Q: What does r²SCAN give for Ag₃SbO₄ (space group P4̄3n)?
A: The lattice parameter a is 6.271 Å, the mass per unit volume is 6.861 g/cm3, the mean nearest-neighbor separation is 2.072 Å, the d_min(Sb–first shell) is 1.898 Å and the longest Sb–X distance (X = first-shell neighbor) is 1.898 Å.

Task: estimate the r²SCAN result for Ti₂Co (space group I4/mmm) (pressurized to 4 GPa).
Answer: lattice parameter a 2.978 Å, lattice parameter c 9.510 Å, mass per unit volume 6.092 g/cm3, mean nearest-neighbor separation 2.571 Å, d_min(Co–first shell) 2.571 Å and longest Co–X distance (X = first-shell neighbor) 2.571 Å

Q: What does HSE06+D3 give for GaAlTe₂ (space group P6̄m2)?
A: The lattice parameter a is 4.074 Å, the lattice parameter c is 17.41 Å, the mass per unit volume is 4.669 g/cm3 and the mean nearest-neighbor separation is 2.584 Å.

Q: What does HSE give for Li₂TlCl₃ (space group Immm)?
A: The lattice parameter a is 4.158 Å, the cell length b is 5.237 Å, the lattice parameter c is 12.60 Å, the mass per unit volume is 3.929 g/cm3 and the mean nearest-neighbor separation is 2.570 Å.

Q: What does r²SCAN give for Hf₂Sb (space group I4/mmm)?
A: The lattice parameter a is 3.693 Å, the lattice parameter c is 9.535 Å, the mass per unit volume is 12.23 g/cm3 and the mean nearest-neighbor separation is 3.035 Å.

Q: What does r²SCAN give for PdMn₃B₂ (space group Fmm2)?
A: The lattice parameter a is 4.568 Å, the cell length b is 7.521 Å, the lattice parameter c is 7.570 Å, the mass per unit volume is 7.480 g/cm3 and the mean nearest-neighbor separation is 2.257 Å.

Q: What does r²SCAN give for Mo₇Ag (space group P4/mmm)?
A: The lattice parameter a is 6.300 Å, the lattice parameter c is 3.192 Å, the mass per unit volume is 10.21 g/cm3 and the mean nearest-neighbor separation is 2.710 Å.

Task: estimate the r²SCAN result for B₃P₂Sb (space group P3m1) (-0.75% (0001) biaxial strain).
Answer: lattice parameter a 3.357 Å, lattice parameter c 8.334 Å, mass per unit volume 4.412 g/cm3, mean nearest-neighbor separation 1.989 Å, d_min(Sb–first shell) 2.142 Å and longest Sb–X distance (X = first-shell neighbor) 2.296 Å

Q: What does HSE give for Cd₄Zn₂SeS₃Te₂ (space group C2) (-4.5% (001) biaxial strain)?
A: The lattice parameter a is 5.723 Å, the cell length b is 17.22 Å, the lattice parameter c is 6.322 Å, the mass per unit volume is 5.389 g/cm3, the mean nearest-neighbor separation is 2.507 Å and the d_min(Se–first shell) is 2.491 Å.

Task: estimate the GGA-PBEsol result for FeRhNi (space group I4mm).
Answer: lattice parameter a 2.591 Å, lattice parameter c 10.55 Å, mass per unit volume 10.19 g/cm3 and mean nearest-neighbor separation 2.498 Å

Q: What does r2SCAN+D3(BJ) give for niobium dioxide (space group Cm)?
A: The lattice parameter a is 5.173 Å, the cell length b is 2.931 Å, the lattice parameter c is 5.149 Å, the mass per unit volume is 5.635 g/cm3, the mean nearest-neighbor separation is 2.012 Å and the mean bond length at the O site for 4-fold coordination is 2.138 Å.
Experiment gives NbO2 (I41/a) a density of 5.9 g/cm³ (X-ray).

Q: What does r²SCAN give for TaNbCuAl₃ (space group R3m) (uniaxial strain ∥ [11̄00]: -2%)?
A: The lattice parameter a is 5.043 Å, the lattice parameter c is 11.94 Å, the mass per unit volume is 7.835 g/cm3, the mean nearest-neighbor separation is 2.612 Å, the d_min(Ta–first shell) is 2.905 Å and the longest Ta–X distance (X = first-shell neighbor) is 3.140 Å.